* orthorhombic KLiBaF₄ [No. 63]: r2SCAN meta-GGA energy offset between the first and second valence bands 0.03 eV
* La3N2Cl3 [Cmcm]: r2SCAN+rVV10 m_e* 1.10 mₑ